Calculated properties

Calculations on a defect pair of Si at the B position and Be at the B position in h-boron nitride (at the measured lattice, charge -1, spin 1/2, about C1 symmetry, nucleus: Si with 3 N at 1.66 to 1.70 Å, part of the defect and with the most spin) with HSE06 (remark: this charge is never the stable one) yield a net spin on the atom (in its Voronoi cell) of 0.566 electrons, a net s spin on the atom (in its PAW sphere) of 0.076 electrons, a net p spin on the atom (in its PAW sphere) of 0.164 electrons and a net d spin on the atom (in its PAW sphere) of 0.018 electrons.

Calculations on interstitial Mo in wurtzite GaN (P63mc) (charge +1, spin 1/2, about C3v symmetry, nucleus: Ga with 4 N at 1.93 to 1.95 Å, 3.78 Å from the atom with the most spin, mean of 3 alike) with r2SCAN on HSE06 geometries yield a net spin on the atom (in its Voronoi cell) of 0.003 electrons.

Calculations on Cr at the Zr position in m-zirconia (charge 0, spin 1, about C1 symmetry, nucleus: Cr with 6 O at 1.79 to 2.33 Å, part of the defect and with the most spin) with r2SCAN on HSE06 geometries yield a net spin on the atom (in its Voronoi cell) of 2.017 electrons.

Calculations on Pt on Ga's site in zinc-blende GaP (F-43m) (charge +1, spin 1, about Cs symmetry, nucleus: P with 1 Pt at 2.32 Å and 3 Ga at 2.37 to 2.41 Å, 2.32 Å from the atom with the most spin, mean of 2 alike) with r2SCAN on HSE06 geometries (remark: the ground state is unsure) yield a net spin on the atom (in its Voronoi cell) of 0.205 electrons.

Calculations on Ag on Si's site in zinc-blende SiGe (F-43m) (an ordered alloy, charge -1, spin 1, about C3v symmetry, nucleus: Si with 4 Ge at 2.37 to 2.41 Å, 3.9 Å from the atom with the most spin, mean of 3 alike) with PBEsol on HSE06 geometries (remark: the ground state is unsure) yield a net spin on the atom (in its Voronoi cell) of 0.016 electrons.

Calculations on a defect pair of a native C interstitial and Ti at the Si position in 4H-silicon carbide (4H polytype, charge -1, spin 1/2, on the quasi-cubic site of Si, about Cs symmetry, nucleus: C with 1 C at 1.38 Å, 2 Si at 1.80 to 1.81 Å and 1 Ti at 2.08 Å, 1.38 Å from the atom with the most spin) with r2SCAN on HSE06 geometries yield a net spin on the atom (in its Voronoi cell) of 0.062 electrons.

Calculations on Mn at the Ga position in gallium arsenide (GaAs) (charge 0, spin 2, about C3v symmetry, nucleus: Mn with 4 As at 2.50 to 2.52 Å, part of the defect and with the most spin) with HSE06 yield a net spin on the atom (in its Voronoi cell) of 4.612 electrons, a net s spin on the atom (in its PAW sphere) of 0.040 electrons, a net p spin on the atom (in its PAW sphere) of 0.055 electrons and a net d spin on the atom (in its PAW sphere) of 4.222 electrons.

With DD-PBE0 on HSE06 geometries, we obtain for a defect pair of Y at the Al position and Hf at the Al position in alpha-alumina (charge 0, spin 1/2, about C3 symmetry, nucleus: Y with 6 O at 2.09 to 2.28 Å, part of the defect, 2.82 Å from the atom with the most spin) a net spin on the atom (in its Voronoi cell) of 0.149 electrons.

With r2SCAN on HSE06 geometries, we obtain for Ga on Hf's site next to Ta on Hf's site in HfZrO4 (Pc) (polar orthorhombic phase, Hf and Zr in alternate (001) planes, charge -1, spin 1/2, about C1 symmetry, nucleus: Ta with 7 O at 1.98 to 2.33 Å, part of the defect and with the most spin) a net spin on the atom (in its Voronoi cell) of 0.646 electrons.

With HSE06, we obtain for a defect pair of S at the O position and Al at the Hf position in monoclinic hafnium oxide (P21/c) (charge 0, spin 1/2, on the O site with 3 Hf at a mean 2.08 Å, about C1 symmetry, nucleus: Hf with 6 O at 2.04 to 2.24 Å and 1 S at 2.71 Å, 2.71 Å from the atom with the most spin) (remark: this charge is never the stable one) a net spin on the atom (in its Voronoi cell) of 0.060 electrons, a net s spin on the atom (in its PAW sphere) of 0.001 electrons, a net p spin on the atom (in its PAW sphere) of 0.004 electrons and a net d spin on the atom (in its PAW sphere) of 0.030 electrons.

Calculations on a defect pair of Hf at the La position and F at the O position in A-lanthanum oxide (charge -1, spin 1/2, on the O site with 6 La at a mean 2.73 Å, about C1 symmetry, nucleus: La with 7 O at 2.39 to 2.99 Å, 3.75 Å from the atom with the most spin) with PBEsol on HSE06 geometries (remark: the cell is far too small for this state) yield a net spin on the atom (in its Voronoi cell) of 0.104 electrons.

With PBEsol on HSE06 geometries, we obtain for Mg on Si's site next to Mg on Si's site in alpha-quartz SiO2 (P3221) (charge -1, spin 1/2, about C1 symmetry, nucleus: Si with 4 O at 1.56 to 1.64 Å, 3.88 Å from the atom with the most spin) a net spin on the atom (in its Voronoi cell) of 0.004 electrons.

Calculations on a defect pair of In at the Sn position and In at the Sn position in rutile tin dioxide (P42/mnm) (charge -1, spin 1/2, about Cs symmetry, nucleus: Sn with 6 O at 2.04 to 2.07 Å, 4.89 Å from the atom with the most spin, mean of 2 alike) with r2SCAN on HSE06 geometries yield a net spin on the atom (in its Voronoi cell) of 0.000 electrons.

With PBEsol on HSE06 geometries, we obtain for a defect pair of a substitutional Te impurity and a substitutional Ga impurity in silicon (Si) (charge 0, spin 1/2, about C3v symmetry, nucleus: Si with 4 Si at 2.36 Å, 4.48 Å from the atom with the most spin, mean of 3 alike, the higher in isotropic coupling's size of 2 such) (remark: the cell is far too small for this state; sensitive to the k-mesh) a net spin on the atom (in its Voronoi cell) of 0.004 electrons.

Calculations on a defect pair of Ti at the Al position and Sc at the Al position in aluminum nitride (AlN) (charge -1, spin 1, about Cs symmetry, nucleus: Sc with 4 N at 2.05 to 2.09 Å, part of the defect, 2.85 Å from the atom with the most spin) with PBEsol on HSE06 geometries yield a net spin on the atom (in its Voronoi cell) of 0.252 electrons.

With r2SCAN on HSE06 geometries, we obtain for a defect pair of N at the O position and Hf at the Y position in bixbyite yttrium oxide (charge -1, spin 1/2, on the Y site with 6 O at a mean 2.28 Å, about C1 symmetry, nucleus: Hf with 1 N at 2.03 Å and 5 O at 2.09 to 2.35 Å, part of the defect, 3.58 Å from the atom with the most spin) a net spin on the atom (in its Voronoi cell) of 0.005 electrons.